compound	space group	functional	cell parameter a [Å]	b-axis lattice constant [Å]	c-axis lattice parameter [Å]	theoretical density [g/cm^3]	mean nearest-neighbor separation [Å]
Pd6NiAl2	Fmmm	DFT-r2SCAN	4.024	10.34	12.14	9.874	2.537